MnNiO2 [I41/amd] was studied in PBE, where its mean atomic volume equals 10 Å3/atom.
Within PBE, Fe6AgGe4 [R-3m] is found to have a largest local spin magnetic moment μ_spin of 2.060 Bohr magnetons.
NaAg3Li4S4 [P-43m] was studied in PBE, where its mean atomic volume equals 18 Å3/atom.
CsPbIClBr [Pmmm] was studied in HSE06@PBE, where its calculated E_gap equals 1.9 eV.